Nb₃SiTe₆ (space group Pnma, orthorhombic) was studied in r²SCAN+rVV10, where its magnetisation equals 0.017 T and its spin polarisation at Fermi level equals -8 %.